ordered Hf2In0.5Ga0.5 (C2/m, #12) was studied in r²SCAN, where its mean distance from the Hf site to its 12 nearest neighbours equals 3.112 Å.

Au4Cu5Hf (C2/m, #12) was studied in r²SCAN, where its mean distance from the Hf site to its 12 nearest neighbours equals 2.763 Å.

ordered Hf0.5Zr0.5Ag4 (C2/m, #12) was studied in GGA-PBEsol, where its mean distance from the Hf site to its 12 nearest neighbours equals 2.925 Å.